DFT results

Ti(0001)-supported Ta2 cluster, lowest-lying isomer found, unreacted with the support by RPBE (remark: the same calculation in r2SCAN+rVV10 missed its lab check; the slab's magnetism may be an artefact) -> Eb/n relative to isolated adatoms (positive = attractive) 0.47 eV, adatom detachment energy (one atom, final state an isolated adatom) 0.94 eV, formation energy per atom relative to the bulk metal 1.49 eV, E_bind per atom, free-atom reference (positive = stable) 5.99 eV
Al3Sc, densely packed step exposing a triangular microfacet (step B) on the (111) facet, L12 structure, unreconstructed, one layer high, from the vicinal (221) surface with terraces 8.3 Å wide, second lowest-energy edge termination in PBEsol at midway chemical potentials, whose least coordinated atom is Al with 7 neighbours, with 0.33 fewer Sc atoms per period than the crystal and its terraces would have by PBEsol -> reduction in step energy per period due to relaxation 123 meV, number of missing neighbors within 3.46 Å per step period, in excess of those of the terraces 4, repeat distance along the step 5.76 Å, step height h 2.35 Å
the reaction cyclo[C(C(C)(CH3))CHCHC(CH2)CHCH]* → cyclo[C(C(C)(CH2))CHCHC(CH2)CHCH]* + H* on Ru(0001) by RPBE//rev-vdW-DF2 (remark: not checked against measurements) -> energy change of the surface reaction, each species adsorbed on its own 0.24 eV
a parallel bilayer of WS2 on MoS2 midway between AbA BcB and AbA CaC stacking, sites lettered from the bottom, anions in capitals, strained to a common lattice by HSE06-D3(BJ) on r2SCAN+rVV10 geometries (remark: not checked against measurements) -> Δφ (electrostatic potential in vacuum, above minus below) 20.3 mV
cubic BAs, Cl on the As site, charge state 0, 2 unpaired spins by r2SCAN -> radial distance R of the 2 nearest B atoms from Cl 1.97 Å, longitudinal force constant ΦL(Cl–B) for the 2 B atoms nearest to Cl 2.4 eV/Å², distance between Cl and its 3rd closest B neighbor 2.68 Å, Cl–B stretching force constant for the 3rd nearest B atom 1.5 eV/Å², distance between Cl and its 4th closest B neighbour 2.72 Å, bond-stretching force constant k between Cl and its 4th closest B atom 1.9 eV/Å²
silanol-terminated SiO2(101) in the α-cristobalite structure, αOH = 4.9 OH/nm² (single silanols only), reaction O-H* + SiMe3(NC4H8) → O-SiMe3* + pyrrolidine (first ligand exchange), surface supercell of 1.63 nm² by r2SCAN+rVV10 (remark: this method missed its lab check on barriers; a higher saddle may lie on the way; a lower path may exist) -> Ea from the adsorbed state 0.50 eV, apparent activation energy (TS relative to the separated reactants) -0.59 eV
a-InGaZnO4 (low density, 5.53 g/cc), O atom (neighbours Zn at 1.88 Å (which has 3 O), Zn at 1.93 Å (4 O), In at 2.01 Å (4 O); 3.39 Å from the defect) at an O vacancy (charge +2; the missing O was bonded to 2 In and 1 Zn; nearest metals Zn at 2.8 Å, In at 2.9 Å, Zn at 3.2 Å, In at 3.3 Å and Ga at 3.6 Å) by HSE06 on r2SCAN geometries (remark: such values missed their lab check; a learned potential made the glass; the sign means little, as η is near 1) -> ¹⁷O NMR quadrupolar coupling parameter C_Q 3.91 MHz, EFG asymmetry parameter η 1
the reaction Ir(hfac)(CO)2* + O* → Ir(CO)2* + CF3C(O)2CHC(CF3)O* on Ir(211), hfac: hexafluoroacetylacetonate by optB88-vdW//rev-vdW-DF2 (remark: the same calculation in rev-vdW-DF2 missed its lab check; the path may rise further; only an estimate, as no saddle converged) -> ΔE‡ from the separately adsorbed reactants 1.70 eV
Ta(CH3)3Cl2 surface species on an Al3Ta(110) slab with aluminum termination by optB88-vdW//rev-vdW-DF2 (remark: the same calculation in rev-vdW-DF2 missed its lab check; an adsorbed state has a lower form, perhaps behind a barrier) -> adsorption energy E_ads (negative = bound) -0.66 eV, formation energy (reference phases: Ta(s), CH4(g), HCl(g), H2(g)) -0.05 eV
Mn substituting for Cu at the coincidence interface of Al-terminated θ-CuAl2(001) with O-terminated α-quartz SiO2(0001), most open Cu site substituted (one solute per 1.08 nm²), 3:5 commensurate cells, misorientation 15°, SiO2 strains 3.5% and -0.4% by r2SCAN (remark: not checked against measurements; an idealized interface, with no sites tried inside the SiO2; the partner has distorted) -> solute segregation energy, referenced to a substitutional site in bulk CuAl2 (negative values favour segregation) -0.13 eV
carbon at the coincidence-lattice interface between Cu(111) and the N-terminated (000-1) face of wurtzite-structure AlN, one solute atom per 0.72 nm², with AlN strained -2.2% and -2.2% to fit a 13:9 surface-cell match at 13.9° rotation by r2SCAN (remark: this method missed its lab check; an idealized interface, with no sites tried inside the AlN; may not be fully relaxed; the conductor would break within itself first; the fracture surfaces are metastable) -> Rice-Wang change in work of separation per solute atom, solute on the Cu fracture surface (negative if embrittling) -0.89 eV, areal change in interface separation energy caused by the solute, solute left on the Cu surface -0.20 J m-2
the aqueous cleavage of the Sn-O bond of Sn(OH)3-OSn(OH)2CH3 (a cluster model of a tin-oxo resist) by H2O2 (keeping its O-O bond), 3 further explicit waters, etchant at 1 mol/L, a path on which the metal first binds the new group by ωB97M-V/C-PCM//B3LYP-D4 (remark: this method missed its lab check; the change with temperature is unreliable; rough, as its top isn't a saddle; the metal has fewer neighbors than in many solids, so may react far more easily than its film; the metal may hold too few waters; ωB97M-V's barriers on metals are below measured ones; forms with a further bridge, which can be much lower, were left out) -> log10(k_Eyring/s⁻¹) per bond at 80 °C with 1 mol/L etchant 2.4
H2SO4-promoted aqueous-phase hydrolysis of the Si-O linkage in the SiF3-OSiH3 cluster representing SiO2, 3 extra explicit H2O, [preassociated etchant] = 1 M, associative mechanism by LC-ωPBE-D3(BJ)/SMD//B3LYP-D4 (remark: this method missed its lab check) -> free energy of activation ΔG_act (25 °C, max. rise from reactants or any prior minimum) 49.2 kJ mol⁻¹, common logarithm of the transition-state theory (TST) rate per bond per second with 1 molar pre-associated etchant at 25 °C 4.2
pseudomorphic Al film on Mo(100) by r2SCAN+rVV10 (remark: this method missed its lab check on wetting; the slab's magnetism may be an artefact) -> ΔE per atom for adding monolayer 1 from unstrained bulk metal (< 0 for wetting) -1.80 eV, energy change per atom on transferring metal from its unstrained bulk to monolayer 2 0.15 eV, energy change per atom on transferring metal from its unstrained bulk to monolayer 3 -0.23 eV, areal energy cost of depositing the first monolayer from the bulk metal (negative if favorable) -2.92 J m-2, per-atom atomization energy of the first adsorbed monolayer, to free atoms and the bare substrate 5.54 eV, subsurface burial energy of the first monolayer, per atom (negative if burial is favored) 1.88 eV
Al-substituted polar orthorhombic Hf0.5Zr0.5O2 with Al on 6.25% of cation sites and 1.56% of the O sites vacant to compensate it, (001) layer under equibiaxial strain of -1%, one Hf15Zr15Al2O63 special quasi-random cell, domain-wall-free polarization reversal through the tetragonal phase by HSE06 on r2SCAN+rVV10 geometries (remark: not checked against measurements; the tetragonal structure is distorted) -> ΔEsw (switching barrier) 51.9 meV per formula unit
Si, interstitial Mo atom, charge +1, spin 1/2, about C3v symmetry, nucleus: Si with 4 Si at 2.34 to 2.46 Å and 1 Mo at 2.44 Å, 2.44 Å from the atom with the most spin, mean of 3 alike by PBEsol on HSE06 geometries (remark: sensitive to the k-mesh; the isotropic part lacks core polarization) -> A_iso(²⁹Si) -0.37 MHz, anisotropic HF interaction constant b for ²⁹Si (defined by A∥ = a + 2b) -1.54 MHz
an isolated pair of neutral As and In atoms, lowest electronic state found, relative to the separate atoms by scalar-relativistic Hartree-Fock (remark: not checked against measurements) -> potential energy of interaction with the atoms 0.7 Å apart 784.3 eV, potential energy of interaction with the atoms 0.8 Å apart 485.7 eV, potential energy of interaction with the atoms 0.9 Å apart 297.9 eV, potential energy of interaction with the atoms 1 Å apart 183.0 eV, potential energy of interaction with the atoms 1.1 Å apart 114.6 eV, potential energy of interaction with the atoms 1.2 Å apart 73.44 eV
H_i near the a-Al2O3/a-In3GaZn2O8 interface, depth of 2.1 Å in amorphous In3GaZn2O8 from interface 1, 1 O neighbor(s) in charge state +1, 1 In and 1 Zn neighbor(s) in charge state -1 by HSE06 (remark: one site in one model) -> net spin polarization N↑ − N↓ in charge state -1 0.00 μ_B, length of the shortest bond formed by the H atom, with Zn, charge state -1 1.706 Å, IAO partial charge on H (charge state -1) -0.35 e
Al(C2H5)3Cl* → Al(C2H5)3* + Cl* on Al/Ni-terminated NiAl(110) by harmonic transition-state theory on optB88-vdW//rev-vdW-DF2 (remark: the same calculation in rev-vdW-DF2 missed its lab check on barriers; only an estimate, as no saddle converged) -> log10 of the forward rate constant in s⁻¹ at 200 °C 9.2, log10 of the forward rate constant in s⁻¹ at 300 °C 10.0, log10 of the forward rate constant in s⁻¹ at 400 °C 10.6, common logarithm of the rate constant of the back reaction in s⁻¹ per site, at 300 °C and unit coverages 9.6
the aqueous equilibrium [Ga(NO3)(H2O)5]²⁺ + NO3⁻ ⇌ [Ga(NO3)2(H2O)4]⁺ + H2O, ligand, in any protonation state: nitrate by PBE0-D3(BJ)/SMD//B3LYP-D4 with no outer waters (remark: the same calculation in ωB97M-V/SMD missed its lab check; the method's mean absolute error on like measurements is 8.8 log units) -> log10 K_assoc at T = 25 °C 1.8
pair of neutral Mg and Cr atoms in vacuum, in the lowest electronic state located by scalar-relativistic r2SCAN -> energy of the next electron configuration found above the lowest at 0.15 Å separation 0.10 eV, energy of the next electron configuration found above the lowest at 0.2 Å separation 0.58 eV, energy of the next electron configuration found above the lowest at 0.3 Å separation 0.68 eV, energy of the next electron configuration found above the lowest at 0.9 Å separation 0.01 eV, energy of the next electron configuration found above the lowest at 1 Å separation 0.23 eV, energy of the next electron configuration found above the lowest at 1.1 Å separation 0.03 eV
monoclinic (P21/c) Hf0.5Zr0.5O2, clamped to the polar phase's (111) plane at +1% biaxial strain, in its own lowest orientation, one quasi-random Hf16Zr16O64 cell by r2SCAN (remark: not checked against measurements) -> calculated energy band gap 4.58 eV
SiO2 on Si(001) under 1.5% biaxial tension, Si atom (bonded to 3 O at 1.62 to 1.64 Å and 1 Si at 2.42 Å; 1.2 Å from the defect's centre; 3.2 Å into the amorphous SiO2 from the interface) at an O vacancy (charge 0; 2.6 Å into the amorphous SiO2 from the interface) in a stack by HSE06 ΔSCF (remark: atoms' shifts narrowly missed their lab check; one small model of the interface; the frozen core made Si's shifts 12% too large in test molecules; includes this model's interface dipole) -> Si 2p core-level shift relative to the mean binding energy inside defect-free Si 3.08 eV
amorphous Si4O5N2, reaction Si-N + HF → Si-F + H-N of one molecule with one Si-N bond, at one 1.84 Å bond picked for a low product, with the attacked Si bonded to 3 O and 1 N, and the leaving N to 3 Si at angles of 110° and 142° to the bond by PBE0-D3(BJ) on r2SCAN+rVV10 geometries (remark: the same calculation in r2SCAN+rVV10 missed its lab check on reaction energies; a learned potential made the glass) -> energy change on reaction, starting from the free gas and the gas-free glass (negative when favoured) -2.84 eV
gaseous trimethoxy(phenyl)silane (SiPh(OMe)3), O atom (bonded to C and Si; one of 3 alike), isolated gas-phase molecule by r2SCAN ΔSCF on r2SCAN+rVV10 geometries -> O 1s BE (vs. E_vac, one-point calibration to experiment) 537.81 eV, O 1s BE shift from O with 2 bonded H neighbors in H2O vapor -2.09 eV, initial-state part of BE(O 1s) − BE(1s of O bonded to 2 H in H2O gas) -0.29 eV, final-state contribution to the O 1s core-level shift relative to O bonded to 2 H in gas-phase H2O -1.80 eV
Sn-site Ag in free-standing 1T-SnS2 single layer by HSE06 (remark: such sites, shapes and spins missed their lab check) -> total spin magnetization for charge state -2 1 μ_B, d(Ag–S) to the nearest neighbour at q = -2 2.55 Å, Bader charge of the Ag atom in charge state -2 0.57 e
sinoite (Si2N2O), Al on the Si site, charge 0, spin 1/2, about C1 symmetry, nucleus: O with 1 Si at 1.59 Å and 1 Al at 1.69 Å, 2.88 Å from the atom with the most spin by DD-PBE0 on HSE06 geometries -> ¹⁷O Fermi contact term 0.06 MHz, electron–nuclear dipolar coupling constant T for ¹⁷O (A∥ = A_iso + 2T) -2.40 MHz, ¹⁷O NQCC -3.38 MHz, spin density integrated over the atom's Voronoi cell 0.011 electrons
amorphous Al2O3 with 7.2 OH/nm², reaction Ru(tmm)(CO)3 → Ru(tmm)(CO)2* + CO (Ru(tmm)(CO)3 = tricarbonyl(trimethylenemethane)ruthenium), surface cell area 1.11 nm², p = 10 Pa by transition-state theory on HSE06-D3(BJ)//r2SCAN+rVV10 (remark: r2SCAN+rVV10 missed its lab check on sticking probabilities; a lower path may exist; one patch of a glass that a learned potential made; the slab has a lower form) -> Arrhenius Ea of the reaction from the adsorbed state at 250 °C 1.57 eV, log10 of the rate constant from the adsorbed state in s⁻¹ at 250 °C -1.9, log kb (base 10, backward reaction, s⁻¹) at 250 °C 6.5, log10 of the fraction of impinging molecules that react at 250 °C -12.3
H2SO4-promoted aqueous-phase hydrolysis of the Si-O linkage in the Si(OSiH3)(OH)2-OSiH3 cluster representing SiO2, 3 extra explicit H2O, [preassociated etchant] = 1 M, associative mechanism by r2SCAN-D4/SMD//B3LYP-D4 (remark: this method missed its lab check; the change with temperature is unreliable) -> common logarithm of the transition-state theory (TST) rate per bond per second with 1 molar pre-associated etchant at 80 °C 0.8, common logarithm of the transition-state theory (TST) rate per bond per second with 1 molar pre-associated etchant at 160 °C 1.2
gaseous ZrCl(OMe), name: chloro(methoxo)zirconium by binary-encounter-Bethe (BEB) theory on Hartree-Fock orbitals with an ωB97M-V threshold (remark: not checked against measurements; its ionization threshold is unsure; Hartree-Fock's electronic state may differ from DFT's; a ground state's spin is unsure) -> total electron-impact ionization cross section at 50 eV 11.9 Å², total electron-impact ionization cross section at 70 eV 12.4 Å², total electron-impact ionization cross section at 100 eV 12.0 Å², total electron-impact ionization cross section at 200 eV 9.45 Å², total electron-impact ionization cross section at 500 eV 5.55 Å², total electron-impact ionization cross section at 1000 eV 3.36 Å²
D022 VNi3 in I4/mmm, No. 139, monocrystalline with (111) top facet, current flow in the plane of that facet and normal to [1-10], zero surface specularity by r2SCAN + a Boltzmann size-effect model (remark: not checked against measurements; its bulk resistivity comes from a calculation that missed its lab check) -> line resistivity at 295 K (5 nm CD, aspect ratio 1) 34.3 μΩ·cm, line resistivity at 295 K (10 nm CD, aspect ratio 1) 23.3 μΩ·cm, line resistivity at 295 K (20 nm CD, aspect ratio 1) 17.8 μΩ·cm
reaction of CH3C(O)OOH with GeHF2(GeH3) in water to give CH3COOH and GeF2(OH)(GeH3), solutes in molecular (undissociated) form, 1 M in pure water, implicit solvation only by LC-ωPBE-D3(BJ)/SMD//B3LYP-D4 (remark: checked against only a few measurements) -> free-energy change ΔG from reactants to products at 25 °C -390.3 kJ mol⁻¹